At the DFT-LDA level, a neutral missing Ir atom (VIr) in ZrIrIn5 (P4/mmm) (28-atom supercell) shows a near-Fermi-level density of states (DOS, window half-width ≈ 0.4 eV) of 0.469 states/eV per atom.

At the r2SCAN meta-GGA level, a (111) slab of Zr2Ir6B (Fm-3m) (film 9.3 angstroms in thickness) shows a mean nearest-neighbor separation of 2.237 Å, a film thickness measured between the outermost atomic centers of 6.965 Å and a shortest interatomic distance of 2.055 Å.